Relaxed structures from a DFT study of Be on Al's site at the Al core of the 30° Shockley partial in AlSb (F-43m)

They can include metastable forms and reference structures, such as a clean host or a free molecule. Learned potentials proposed many of the starting structures, and made any amorphous part.

The defect in the dipole's cell (Al287BeSb288, charge -1), relaxed in r2SCAN:
576
Lattice="23.3494 -21.4254 1.0394 22.1577 21.4254 -0.9375 0 0 17.4789" pbc="T T T"
Sb 13.608 10.258 -0.398
Al 16.151 11.139 -0.262
Al 31.293 11.137 -0.331
Sb 18.731 6.686 -0.211
Sb 26.311 6.665 -0.179
Al 28.828 7.548 -0.238
Al 21.261 7.564 -0.176
Sb 21.229 10.238 -0.19
Sb 28.79 10.222 -0.243
Al 23.754 11.122 -0.186
Sb 16.176 13.818 -0.232
Al 18.715 14.7 -0.156
Al 26.271 14.687 -0.18
Sb 23.874 3.103 -0.091
Al 18.803 4.013 -0.138
Al 26.392 3.99 -0.116
Sb 23.753 13.798 -0.147
Sb 18.781 17.376 -0.062
Sb 26.297 17.364 -0.097
Al 24.008 0.429 0.043
Al 16.575 0.459 0.048
Al 21.319 18.282 -0.037
Sb 14.119 -0.487 0.137
Al 14.143 -3.169 0.3
Al 29.319 -3.13 0.305
Sb 31.915 -7.549 0.43
Al 11.684 -6.869 0.499
Al 34.435 -6.55 0.534
Sb 11.712 -4.238 0.508
Sb 9.135 -7.632 0.641
Sb 34.368 -3.857 0.551
Al 6.641 -3.15 0.772
Al 36.955 -3.078 0.919
Sb 6.696 -0.456 0.932
Al 4.246 0.488 1.044
Sb 44.895 -0.462 1.166
Al 42.392 0.443 1.234
Sb 4.608 3.144 1.32
Sb 37.181 -0.413 1.371
Al 7.176 4.018 1.394
Sb 7.238 6.696 1.495
Al 37.568 4.065 1.617
Sb 37.616 6.731 1.655
Al 9.789 7.56 1.702
Sb 12.44 3.077 1.826
Sb 35.065 3.235 1.807
Al 32.586 7.615 1.804
Sb 32.567 10.277 1.83
Al 12.341 11.192 1.761
Sb 14.91 6.687 1.869
Sb 30.095 6.672 1.937
Sb 17.428 10.25 1.936
Sb 10.437 -0.668 1.997
Al 14.969 4.011 1.953
Al 30.168 3.992 2.002
Sb 22.528 6.671 2.017
Al 17.448 7.573 1.96
Al 25.05 7.553 2.007
Sb 25.013 10.228 1.995
Al 19.962 11.132 1.992
Al 27.532 11.111 1.951
Sb 19.975 13.808 2.031
Sb 27.52 13.784 1.986
Al 22.502 14.698 2.049
Sb 32.76 -0.62 2.126
Sb 20.078 3.115 2.069
Sb 27.659 3.1 2.069
Al 22.603 3.997 2.082
Sb 22.555 17.375 2.141
Al 25.078 18.281 2.116
Sb 25.31 -0.462 2.22
Al 20.242 0.446 2.244
Al 27.829 0.424 2.181
Sb 17.733 -0.449 2.293
Al 12.822 0.451 2.254
Sb 20.398 -18.3 2.396
Al 22.916 -17.39 2.358
Sb 22.992 -14.713 2.441
Al 22.993 -6.688 2.449
Sb 22.936 -4.014 2.375
Al 17.881 -3.122 2.404
Al 25.464 -3.134 2.38
Al 17.967 -13.811 2.506
Al 25.52 -13.817 2.452
Sb 17.975 -11.138 2.533
Sb 25.553 -11.139 2.482
Al 20.492 -10.249 2.484
Al 28.086 -10.241 2.53
Sb 20.472 -7.576 2.466
Sb 28.091 -7.565 2.499
Sb 15.378 -4.031 2.499
Sb 30.723 -3.953 2.479
Be 33.075 -3.075 2.494
Al 15.421 -6.707 2.55
Al 30.618 -6.621 2.579
Al 10.399 -3.283 2.619
Al 35.005 0.682 2.601
Sb 33.165 -11.171 2.69
Al 12.935 -10.291 2.674
Sb 12.921 -7.627 2.71
Sb 35.704 -7.542 2.741
Al 7.872 -6.757 2.841
Sb 7.885 -4.092 2.905
Al 38.251 -6.69 2.98
Al 8.162 0.46 3.001
Sb 38.304 -4.013 3.069
Al 40.864 -3.146 3.169
Sb 3.078 -0.461 3.237
Al 0.583 0.457 3.3
Sb 41.141 -0.475 3.398
Al 38.637 0.39 3.502
Sb 8.501 3.087 3.562
Sb 38.798 3.095 3.751
Al 11.078 3.918 3.943
Sb 11.074 6.621 3.916
Al 36.364 7.605 3.859
Al 33.865 4.167 3.998
Sb 33.828 6.81 3.993
Al 13.609 7.564 4.03
Sb 13.609 10.257 3.971
Al 31.309 11.136 4.036
Al 28.836 7.561 4.127
Sb 28.797 10.235 4.125
Al 16.148 11.145 4.109
Sb 16.167 13.827 4.139
Sb 16.257 3.115 4.179
Sb 31.431 3.078 4.165
Al 18.794 4.003 4.235
Al 26.394 3.992 4.246
Sb 18.724 6.677 4.16
Sb 26.321 6.668 4.188
Al 21.256 7.561 4.195
Sb 21.23 10.237 4.179
Al 23.756 11.125 4.184
Sb 23.765 13.803 4.221
Al 18.706 14.701 4.219
Al 26.286 14.695 4.188
Al 31.55 0.369 4.282
Sb 23.879 3.106 4.275
Sb 18.763 17.378 4.316
Sb 26.339 17.376 4.269
Al 21.298 18.28 4.338
Sb 21.541 -0.454 4.417
Sb 29.033 -0.47 4.409
Al 24.048 0.434 4.395
Al 16.41 0.452 4.446
Sb 24.163 -18.289 4.538
Al 19.138 -17.403 4.597
Al 26.699 -17.382 4.552
Sb 26.781 -14.706 4.64
Al 21.729 -13.823 4.634
Sb 24.263 -7.578 4.642
Sb 19.154 -4.018 4.585
Sb 26.758 -4.019 4.58
Sb 34.412 -3.851 4.643
Al 21.667 -3.126 4.551
Al 29.304 -3.138 4.58
Sb 13.88 -0.468 4.564
Sb 19.212 -14.722 4.673
Al 29.32 -13.814 4.708
Sb 21.751 -11.145 4.666
Sb 29.363 -11.132 4.727
Al 16.719 -10.257 4.729
Al 24.276 -10.252 4.662
Sb 16.698 -7.586 4.719
Al 19.21 -6.691 4.653
Al 26.795 -6.691 4.665
Al 14.1 -3.138 4.674
Sb 14.213 -11.163 4.826
Al 31.903 -10.229 4.846
Sb 31.925 -7.54 4.78
Al 11.625 -6.697 4.877
Al 34.447 -6.539 4.876
Sb 11.591 -3.998 4.892
Sb 9.129 -7.619 5.011
Al 6.707 -3.155 5.136
Al 36.982 -3.118 5.241
Sb 6.975 -0.472 5.242
Al 35.101 0.712 5.219
Al 4.444 0.456 5.375
Sb 44.815 -0.462 5.561
Al 42.314 0.446 5.637
Sb 37.412 -0.488 5.709
Sb 4.638 3.129 5.679
Al 7.194 4.009 5.743
Sb 7.249 6.691 5.851
Al 37.6 4.077 5.954
Sb 37.627 6.741 6.024
Sb 35.113 3.23 6.129
Al 9.796 7.56 6.063
Al 12.341 11.197 6.125
Sb 12.4 3.051 6.219
Sb 14.898 6.669 6.243
Al 32.58 7.622 6.204
Sb 32.565 10.282 6.213
Al 14.947 3.985 6.332
Al 30.158 3.989 6.33
Sb 30.091 6.67 6.303
Al 17.439 7.562 6.33
Sb 17.425 10.241 6.302
Al 27.531 11.106 6.322
Sb 20.085 3.115 6.436
Sb 27.649 3.101 6.437
Al 22.609 3.997 6.449
Sb 22.53 6.671 6.385
Al 25.053 7.552 6.372
Sb 25.012 10.226 6.364
Al 19.96 11.126 6.361
Sb 19.978 13.803 6.395
Sb 27.515 13.778 6.362
Al 22.506 14.697 6.413
Sb 32.955 -0.402 6.465
Sb 22.564 17.374 6.498
Al 25.087 18.286 6.47
Sb 17.763 -0.454 6.594
Sb 25.278 -0.465 6.61
Al 20.265 0.446 6.577
Al 27.784 0.425 6.574
Al 22.903 -17.39 6.732
Sb 22.937 -4.016 6.749
Al 25.464 -3.135 6.744
Sb 20.381 -18.298 6.769
Sb 22.985 -14.713 6.812
Al 25.512 -13.812 6.823
Sb 20.471 -7.574 6.842
Al 22.993 -6.689 6.821
Sb 15.381 -4.037 6.84
Sb 30.599 -3.982 6.833
Al 17.883 -3.127 6.758
Al 33.147 -3.059 6.832
Al 12.666 0.432 6.807
Al 17.976 -13.804 6.872
Sb 17.978 -11.133 6.907
Sb 25.549 -11.136 6.851
Al 20.495 -10.247 6.856
Al 28.084 -10.244 6.9
Sb 28.088 -7.566 6.866
Al 15.426 -6.712 6.905
Al 30.627 -6.661 6.938
Al 12.934 -10.295 7.009
Sb 12.924 -7.632 7.005
Sb 33.168 -11.171 7.054
Sb 35.702 -7.534 7.097
Al 7.867 -6.768 7.22
Al 10.373 -3.278 7.195
Sb 7.862 -4.106 7.312
Al 38.248 -6.686 7.36
Sb 38.283 -4.006 7.447
Al 40.844 -3.135 7.545
Sb 3.123 -0.454 7.529
Al 0.622 0.458 7.615
Al 8.001 0.489 7.558
Sb 10.369 -0.66 7.811
Sb 41.047 -0.457 7.818
Al 38.534 0.466 7.952
Sb 8.462 3.118 7.953
Sb 38.781 3.143 8.133
Al 36.361 7.612 8.226
Al 11.055 3.933 8.325
Al 33.868 4.049 8.344
Sb 11.065 6.632 8.289
Sb 13.608 10.26 8.336
Sb 33.852 6.724 8.353
Al 13.604 7.567 8.398
Al 31.294 11.135 8.408
Sb 16.278 3.117 8.546
Sb 31.392 3.126 8.532
Sb 18.731 6.686 8.529
Al 28.83 7.545 8.498
Sb 21.229 10.238 8.549
Sb 28.791 10.22 8.496
Al 16.152 11.138 8.476
Sb 16.178 13.818 8.503
Al 31.615 0.46 8.609
Sb 23.875 3.103 8.648
Al 18.804 4.013 8.601
Al 26.392 3.99 8.619
Sb 26.312 6.664 8.56
Al 21.262 7.564 8.564
Al 23.755 11.122 8.554
Sb 23.753 13.798 8.593
Al 18.717 14.701 8.582
Al 26.271 14.687 8.56
Sb 26.296 17.364 8.643
Sb 29.102 -0.454 8.745
Sb 18.78 17.378 8.67
Al 21.319 18.282 8.7
Sb 21.494 -0.453 8.799
Al 24.009 0.43 8.778
Al 16.576 0.459 8.788
Sb 24.173 -18.29 8.897
Al 26.709 -17.386 8.907
Al 21.655 -3.125 8.92
Sb 14.12 -0.486 8.876
Al 19.139 -17.398 8.975
Sb 19.21 -14.717 9.046
Sb 26.784 -14.71 9
Al 21.728 -13.821 9.006
Sb 21.755 -11.144 9.036
Al 24.279 -10.251 9.034
Sb 24.269 -7.576 9.011
Al 19.197 -6.688 9.024
Al 26.8 -6.689 9.036
Sb 19.138 -4.013 8.957
Sb 26.749 -4.014 8.954
Al 14.144 -3.169 9.04
Al 29.285 -3.122 8.984
Al 29.326 -13.829 9.071
Sb 29.361 -11.145 9.095
Al 16.707 -10.256 9.1
Sb 16.681 -7.582 9.092
Sb 34.459 -3.905 9.142
Sb 14.191 -11.14 9.196
Al 31.901 -10.246 9.215
Sb 31.913 -7.554 9.158
Al 11.685 -6.869 9.239
Sb 11.713 -4.237 9.247
Al 34.448 -6.605 9.258
Sb 9.135 -7.633 9.381
Al 6.64 -3.15 9.511
Al 37.017 -3.072 9.643
Sb 6.695 -0.456 9.671
Al 4.245 0.487 9.784
Sb 44.895 -0.462 9.904
Al 42.392 0.444 9.968
Sb 37.19 -0.409 10.106
Sb 4.607 3.144 10.059
Al 7.175 4.016 10.133
Sb 7.238 6.695 10.234
Al 37.576 4.074 10.354
Sb 37.618 6.738 10.394
Al 9.789 7.556 10.441
Sb 35.07 3.253 10.548
Al 32.587 7.614 10.543
Al 12.344 11.182 10.501
Sb 12.441 3.077 10.566
Sb 14.909 6.689 10.608
Sb 32.567 10.277 10.57
Sb 10.438 -0.668 10.737
Al 14.969 4.012 10.693
Al 30.164 3.994 10.743
Sb 30.095 6.673 10.677
Al 17.448 7.573 10.7
Al 25.051 7.553 10.746
Sb 17.427 10.25 10.675
Sb 25.013 10.227 10.735
Al 19.961 11.132 10.732
Al 27.533 11.109 10.69
Sb 27.521 13.782 10.726
Sb 20.079 3.114 10.809
Sb 27.656 3.102 10.809
Al 22.605 3.996 10.821
Sb 22.528 6.67 10.757
Sb 19.974 13.809 10.771
Al 22.502 14.698 10.788
Sb 32.738 -0.456 10.862
Al 27.822 0.428 10.922
Sb 22.552 17.375 10.881
Al 25.076 18.281 10.856
Sb 25.307 -0.461 10.96
Sb 17.734 -0.449 11.033
Al 20.244 0.446 10.984
Al 12.822 0.451 10.993
Sb 20.397 -18.299 11.134
Al 22.916 -17.391 11.097
Sb 22.934 -4.015 11.115
Al 17.883 -3.122 11.144
Al 25.46 -3.132 11.12
Sb 22.99 -14.715 11.18
Al 17.97 -13.808 11.245
Al 25.518 -13.821 11.191
Sb 25.547 -11.144 11.222
Al 20.493 -10.249 11.223
Sb 20.472 -7.575 11.205
Sb 28.075 -7.579 11.239
Al 22.994 -6.688 11.188
Sb 15.38 -4.031 11.239
Sb 30.568 -4.009 11.221
Sb 17.977 -11.136 11.272
Al 28.081 -10.255 11.269
Al 15.421 -6.707 11.289
Al 30.611 -6.684 11.321
Al 33.099 -3.08 11.273
Sb 33.165 -11.174 11.429
Al 12.935 -10.291 11.414
Sb 12.921 -7.627 11.449
Al 10.399 -3.283 11.359
Al 35.052 0.713 11.365
Sb 35.713 -7.549 11.481
Al 7.872 -6.758 11.58
Sb 7.885 -4.092 11.644
Al 38.262 -6.697 11.72
Al 8.162 0.46 11.741
Sb 38.318 -4.019 11.809
Al 40.878 -3.145 11.908
Sb 3.077 -0.461 11.977
Al 0.582 0.457 12.04
Sb 41.148 -0.475 12.137
Al 38.647 0.395 12.242
Sb 8.501 3.086 12.302
Sb 38.8 3.099 12.49
Al 36.365 7.605 12.6
Al 11.078 3.917 12.683
Al 33.868 4.171 12.746
Sb 11.074 6.621 12.657
Sb 33.828 6.813 12.735
Sb 13.607 10.258 12.716
Al 13.608 7.564 12.77
Al 16.149 11.143 12.85
Al 31.309 11.136 12.775
Sb 16.257 3.116 12.918
Sb 31.427 3.098 12.916
Sb 18.724 6.677 12.9
Sb 26.321 6.667 12.928
Al 21.257 7.56 12.934
Al 28.837 7.559 12.869
Sb 21.23 10.237 12.918
Sb 28.798 10.234 12.865
Al 23.756 11.125 12.923
Sb 16.168 13.825 12.883
Al 26.286 14.695 12.927
Sb 23.879 3.106 13.015
Al 18.794 4.003 12.975
Al 26.394 3.991 12.99
Sb 23.765 13.803 12.96
Al 18.707 14.702 12.96
Sb 26.339 17.376 13.008
Al 24.049 0.434 13.139
Al 31.529 0.398 13.083
Sb 18.76 17.378 13.063
Al 21.297 18.28 13.08
Sb 21.542 -0.454 13.158
Sb 29.024 -0.464 13.155
Al 16.41 0.452 13.185
Sb 24.162 -18.29 13.277
Al 19.141 -17.402 13.336
Al 26.698 -17.383 13.292
Sb 19.155 -4.018 13.326
Sb 26.738 -4.022 13.33
Al 21.669 -3.126 13.294
Sb 13.88 -0.468 13.303
Sb 19.212 -14.721 13.413
Sb 26.78 -14.707 13.38
Al 21.729 -13.823 13.374
Al 29.319 -13.818 13.449
Sb 21.75 -11.145 13.405
Al 24.275 -10.254 13.403
Sb 24.261 -7.579 13.383
Al 19.211 -6.691 13.392
Al 26.793 -6.695 13.413
Al 14.1 -3.139 13.413
Al 29.27 -3.127 13.381
Sb 29.36 -11.137 13.469
Al 16.719 -10.256 13.469
Sb 16.698 -7.586 13.459
Sb 31.917 -7.551 13.534
Sb 34.474 -3.901 13.538
Sb 14.214 -11.162 13.566
Al 31.901 -10.242 13.59
Al 11.625 -6.697 13.617
Al 34.454 -6.604 13.635
Sb 11.591 -3.998 13.631
Sb 9.129 -7.619 13.75
Al 6.706 -3.155 13.875
Al 37.057 -3.104 14.002
Sb 6.974 -0.472 13.981
Al 35.105 0.706 13.983
Al 4.443 0.456 14.115
Sb 44.816 -0.462 14.301
Al 42.315 0.446 14.38
Sb 4.637 3.129 14.419
Sb 37.428 -0.476 14.455
Al 7.194 4.008 14.483
Sb 7.248 6.69 14.592
Al 37.602 4.075 14.696
Sb 37.627 6.739 14.765
Al 9.795 7.558 14.804
Sb 35.113 3.23 14.875
Al 32.579 7.624 14.947
Al 12.339 11.195 14.875
Sb 12.4 3.051 14.959
Sb 14.898 6.669 14.983
Sb 30.09 6.672 15.049
Sb 17.425 10.241 15.043
Sb 32.564 10.284 14.953
Al 14.947 3.985 15.071
Al 30.157 3.99 15.09
Sb 22.53 6.67 15.124
Al 17.439 7.562 15.069
Al 25.052 7.552 15.112
Sb 25.012 10.226 15.104
Al 19.96 11.126 15.1
Al 27.531 11.107 15.061
Sb 19.978 13.803 15.136
Sb 27.515 13.778 15.101
Sb 32.959 -0.402 15.229
Sb 20.085 3.115 15.175
Sb 27.649 3.1 15.181
Al 22.608 3.997 15.19
Al 22.506 14.697 15.153
Sb 22.563 17.374 15.239
Al 25.087 18.286 15.21
Sb 17.763 -0.455 15.334
Al 20.265 0.446 15.317
Al 27.787 0.425 15.336
Sb 25.28 -0.465 15.354
Sb 20.381 -18.298 15.51
Al 22.903 -17.39 15.472
Sb 22.936 -4.015 15.494
Al 17.883 -3.127 15.498
Al 25.464 -3.134 15.505
Al 12.666 0.432 15.545
Sb 22.985 -14.713 15.552
Al 17.976 -13.805 15.613
Al 25.512 -13.812 15.563
Sb 17.978 -11.133 15.647
Sb 25.548 -11.136 15.592
Al 20.495 -10.247 15.597
Al 28.083 -10.244 15.643
Sb 20.47 -7.574 15.582
Sb 28.087 -7.566 15.611
Al 15.426 -6.712 15.644
Al 22.992 -6.689 15.564
Sb 15.381 -4.037 15.579
Sb 30.599 -3.979 15.596
Al 12.934 -10.295 15.75
Sb 12.924 -7.632 15.744
Al 30.625 -6.66 15.698
Al 33.148 -3.055 15.689
Sb 33.166 -11.173 15.799
Sb 35.699 -7.535 15.869
Al 10.373 -3.278 15.934
Al 7.867 -6.768 15.959
Al 38.248 -6.688 16.103
Sb 7.862 -4.106 16.051
Sb 38.279 -4.01 16.223
Al 40.842 -3.136 16.297
Sb 3.123 -0.454 16.269
Al 8.002 0.489 16.297
Al 0.622 0.458 16.356
Sb 10.37 -0.661 16.55
Sb 41.05 -0.459 16.561
Al 38.539 0.465 16.712
Sb 8.462 3.117 16.693
Sb 38.782 3.142 16.876
Sb 11.065 6.632 17.03
Al 36.361 7.611 16.968
Al 11.055 3.933 17.065
Al 33.865 4.051 17.091
Sb 33.852 6.726 17.093
Al 13.604 7.566 17.139
Sb 16.278 3.116 17.285
Sb 31.398 3.109 17.279
Al 31.65 0.438 17.422
Sb 21.493 -0.453 17.539
Sb 29.12 -0.46 17.492
Sb 24.173 -18.29 17.637
Al 26.709 -17.385 17.647
Al 19.139 -17.397 17.716
Sb 26.784 -14.709 17.74
Al 21.729 -13.821 17.747
Sb 19.136 -4.014 17.697
Sb 26.77 -4.008 17.702
Al 21.652 -3.125 17.663
Sb 19.211 -14.717 17.786
Al 29.326 -13.826 17.812
Sb 21.755 -11.143 17.776
Sb 29.362 -11.143 17.836
Al 16.707 -10.256 17.84
Al 24.28 -10.249 17.775
Sb 16.681 -7.582 17.832
Sb 24.271 -7.574 17.752
Al 19.197 -6.689 17.764
Al 26.801 -6.682 17.783
Sb 14.191 -11.141 17.936
Al 31.899 -10.237 17.958
